Computed values

At the r2SCAN+rVV10 level, the initially bare anatase TiO2(001) surface at an adsorbed HBr coverage of 1.6 nm⁻² (1.28 nm² cell) (remark: a rebuilt layer, which a real surface needn't reach; the starting surface has a lower form) shows a Q_Bader (mean, before modification) of surface Ti that ends up bonded to 1 added Br of 2.29 e, a Q_Bader (mean, after modification) of surface Ti bonded to 1 added Br of 2.23 e, an initial mean bond distance to back-bonded O neighbors, intact bonds, for surface Ti that takes up 1 added Br of 1.966 Å and an average backbond length to O after the modification for surface Ti bound to 1 of the added Br (intact backbonds only) of 1.875 Å.
According to r2SCAN+rVV10, Ge(110) whose top Ge atoms each carry one H, after 26.5 O per nm² have adsorbed (1.36 nm² cell) (remark: a rebuilt layer, which a real surface needn't reach) has a ⟨q_Bader⟩ before modification, lifted surface Ge bonded to 4 added O of 0.31 e and a mean Bader charge after the modification, lifted surface Ge bonded to 4 O of the added atoms of 2.51 e.
According to r2SCAN+rVV10, an initially bare α-MoO3(010) slab carrying 5.4 adsorbed HCl per nm² (1.29 nm² cell) (remark: a rebuilt layer, which a real surface needn't reach; the slab may be too thin) has a Q_Bader (mean, before modification) of surface O that ends up bonded to 1 added H of -1.13 e, a Q_Bader (mean, after modification) of surface O bonded to 1 added H of -1.21 e, an initial mean bond distance to back-bonded Mo neighbors, intact bonds, for surface O that takes up 1 added H of 1.939 Å and an average backbond length to Mo after the modification for surface O bound to 1 of the added H (intact backbonds only) of 1.958 Å.
At the r2SCAN+rVV10 level, (0001)-oriented GaN with NH2 (θ = 0.75) and NH3 (θ = 0.25) preadsorbed on separate top Ga atoms, plus HF adsorbed at an areal density of 5.7 × 10¹⁴ cm⁻² (1.05 nm² cell) (remark: the polar slab has an unscreened field) shows a Q_Bader (mean, before modification) of surface N that ends up bonded to 1 added H of -1.30 e and a Q_Bader (mean, after modification) of surface N bonded to 1 added H of -1.31 e.
According to r2SCAN+rVV10, S/Nb(110) with 1.1 S atoms nm⁻² adsorbed on the originally clean surface (0.92 nm² cell) has a Q_Bader (mean, before modification) of surface Nb that ends up bonded to 1 added S of -0.10 e, a Q_Bader (mean, after modification) of surface Nb bonded to 1 added S of 0.22 e, a mean d(Nb–Nb) of intact back bonds, pre-modification, surface Nb receiving 1 added S of 2.827 Å and a d_bb(Nb–Nb), mean over intact back bonds, after modification, surface Nb bonded to 1 added S of 2.853 Å.
According to r2SCAN+rVV10, F/ZrN(100) with 1.2 F atoms nm⁻² adsorbed on the originally clean surface (0.84 nm² cell) has a Q_Bader (mean, before modification) of surface Zr that ends up bonded to 1 added F of 1.99 e, a Q_Bader (mean, after modification) of surface Zr bonded to 1 added F of 2.33 e, an initial mean bond distance to back-bonded N neighbors, intact bonds, for surface Zr that takes up 1 added F of 2.268 Å and an average backbond length to N after the modification for surface Zr bound to 1 of the added F (intact backbonds only) of 2.319 Å.
According to r2SCAN+rVV10, initially bare cubic TaN(100), after replacing 10.4 N per nm² by 2 O each (0.77 nm² cell) (remark: a rebuilt layer, which a real surface needn't reach; r2SCAN+rVV10's magnetism here may be an artefact; the slab may be too thin; the starting surface has a lower form) has a Q_Bader (mean, before modification) of surface Ta that ends up bonded to 1 added O of 1.65 e, a Q_Bader (mean, after modification) of surface Ta bonded to 1 added O of 1.67 e, an initial mean bond distance to back-bonded N neighbors, intact bonds, for surface Ta that takes up 1 added O of 2.224 Å and an average backbond length to N after the modification for surface Ta bound to 1 of the added O (intact backbonds only) of 2.233 Å.
At the r2SCAN+rVV10 level, F/Rh(100) with 27.9 F atoms nm⁻² adsorbed on the originally clean surface (1.15 nm² cell) (remark: a rebuilt layer, which a real surface needn't reach; its electronic state is in doubt; r2SCAN+rVV10's magnetism here may be an artefact) shows a Q_Bader (mean, before modification) of surface Rh that ends up bonded to 1 added F of 0.04 e, a Q_Bader (mean, after modification) of surface Rh bonded to 1 added F of 0.27 e, a mean d(Rh–Rh) of intact back bonds, pre-modification, surface Rh receiving 1 added F of 2.671 Å and a d_bb(Rh–Rh), mean over intact back bonds, after modification, surface Rh bonded to 1 added F of 2.673 Å.
At the r2SCAN+rVV10 level, S/Ag(111) with 1.2 S atoms nm⁻² adsorbed on the originally clean surface (0.86 nm² cell) shows a Q_Bader (mean, before modification) of surface Ag that ends up bonded to 1 added S of -0.02 e, a Q_Bader (mean, after modification) of surface Ag bonded to 1 added S of 0.11 e, a mean d(Ag–Ag) of intact back bonds, pre-modification, surface Ag receiving 1 added S of 2.881 Å and a d_bb(Ag–Ag), mean over intact back bonds, after modification, surface Ag bonded to 1 added S of 2.919 Å.
According to r2SCAN+rVV10, a reconstructed, initially clean β-Si3N4(0001) surface with 2.7 adsorbed H atoms per nm² (1.50 nm² cell) has a Q_Bader (mean, before modification) of surface Si that ends up bonded to 1 added H of 3.05 e, a Q_Bader (mean, after modification) of surface Si bonded to 1 added H of 3.09 e, an initial mean bond distance to back-bonded N neighbors, intact bonds, for surface Si that takes up 1 added H of 1.696 Å and an average backbond length to N after the modification for surface Si bound to 1 of the added H (intact backbonds only) of 1.775 Å.
At the r2SCAN+rVV10 level, H/Mo(100) with 7.6 H atoms nm⁻² adsorbed on the originally clean surface (0.79 nm² cell) (remark: r2SCAN+rVV10's magnetism here may be an artefact) shows a Q_Bader (mean, before modification) of surface Mo that ends up bonded to 1 added H of -0.10 e, a Q_Bader (mean, after modification) of surface Mo bonded to 1 added H of 0.16 e, a mean d(Mo–Mo) of intact back bonds, pre-modification, surface Mo receiving 1 added H of 2.713 Å and a d_bb(Mo–Mo), mean over intact back bonds, after modification, surface Mo bonded to 1 added H of 2.798 Å.
According to r2SCAN+rVV10, initially bare tetragonal SrTiO3(001), SrO-ended, after replacing 9.9 O per nm² by 2 F each (1.21 nm² cell) (remark: a rebuilt layer, which a real surface needn't reach) has a Q_Bader (mean, before modification) of surface Ti that ends up bonded to 2 added F of 2.32 e, a Q_Bader (mean, after modification) of surface Ti bonded to 2 added F of 2.36 e, an initial mean bond distance to back-bonded O neighbors, intact bonds, for surface Ti that takes up 2 added F of 1.960 Å and an average backbond length to O after the modification for surface Ti bound to 2 of the added F (intact backbonds only) of 1.899 Å.
At the r2SCAN+rVV10 level, initially bare GaAs(110), after adsorbing 2.2 HBr per nm² (1.35 nm² cell) shows a Q_Bader (mean, before modification) of surface Ga that ends up bonded to 1 added Br of 0.68 e, a Q_Bader (mean, after modification) of surface Ga bonded to 1 added Br of 0.94 e, an initial mean bond distance to back-bonded As neighbors, intact bonds, for surface Ga that takes up 1 added Br of 2.416 Å and an average backbond length to As after the modification for surface Ga bound to 1 of the added Br (intact backbonds only) of 2.455 Å.
According to r2SCAN+rVV10, HCl-dosed hydroxylated m-ZrO2(-111), 4.5 bridging OH/nm² before dosing and 3.0 HCl/nm² adsorbed (1.33 nm² cell) (remark: a rebuilt layer, which a real surface needn't reach) has a Q_Bader (mean, before modification) of surface O that ends up bonded to 1 added H of -1.27 e, a Q_Bader (mean, after modification) of surface O bonded to 1 added H of -1.26 e, an initial mean bond distance to back-bonded Zr neighbors, intact bonds, for surface O that takes up 1 added H of 2.195 Å and an average backbond length to Zr after the modification for surface O bound to 1 of the added H (intact backbonds only) of 2.298 Å.
According to r2SCAN+rVV10, H/NbN(100) with 7.7 H atoms nm⁻² adsorbed on the originally clean surface (0.78 nm² cell) (remark: a rebuilt layer, which a real surface needn't reach) has a ⟨q_Bader⟩ before modification, lifted surface N bonded to 3 added H of -1.72 e and a mean Bader charge after the modification, lifted surface N bonded to 3 H of the added atoms of -1.15 e.
According to r2SCAN+rVV10, initially bare HfN(100), after adsorbing 19.6 F per nm² (0.81 nm² cell) (remark: a rebuilt layer, which a real surface needn't reach; the slab may be too thin) has a Q_Bader (mean, before modification) of surface Hf that ends up bonded to 1 added F of 2.02 e, a Q_Bader (mean, after modification) of surface Hf bonded to 1 added F of 2.33 e, an initial mean bond distance to back-bonded N neighbors, intact bonds, for surface Hf that takes up 1 added F of 2.248 Å and an average backbond length to N after the modification for surface Hf bound to 1 of the added F (intact backbonds only) of 2.249 Å.